When the reaction C2H2* → 2 CH* on Ir(111) is calculated with RPBE//rev-vdW-DF2, the reaction barrier measured from the adsorbed reactant is 0.66 eV and the TS energy vs. gas-phase reactant is -1.65 eV.